According to PET-MAD-S 1.6 (machine-learned potential), AuYCaTe3 in Cmcm, orthorhombic has a heat of formation of -1.34 eV per atom.
At the r2SCAN+rVV10 level, ZnNi2AuN in P4/mmm (on the lattice of MgNi2AuN) shows an average DOS within approximately ±0.2 eV of the Fermi level of 0.581 states/eV per atom and a highest spin magnetic moment among all atomic sites of 0.000 μB.